At the HSE06 level, a (11-20)-oriented TaNb3C2N2 surface (#187) (7.5 Å slab) shows a work function of 4.13 eV.
According to HSE06, a slab model of the (100) surface of TiTaSi (thickness ≈ 11 Å, indices referred to the ordered cell, Hf substituted for the outermost Ti) has a work function of 4.04 eV.
According to HSE06, the (010) surface of TiPd (P21/m) (9.0 Å film) has a work function of 4.04 eV.
At the PBEsol level, a slab model of the (10-10) surface of La2PdAl6 (thickness ≈ 10 Å, indices referred to the ordered cell, Ga substituted for the outermost Al) shows a work function of 3.10 eV.
At the HISS level, a (100)-oriented Yb3Co surface (#62) (7.1 Å slab) shows a work function of 2.49 eV.
At the HSE03 level, a (100)-oriented tetragonal Heusler FeRh2Sn surface (4.1 Å slab) shows a work function of 4.34 eV.
At the HLE16 level, a neutral vacancy on the I sublattice (site 1 of 2) in a sheet of TaOI2 (simulation box of 32 atoms) (remark: doubtful) shows a work function of 5.42 eV.
According to PBEsol, a (11-20)-oriented Ti4ZnGeC2 surface (#187) (7.6 Å slab) has a work function of 3.42 eV.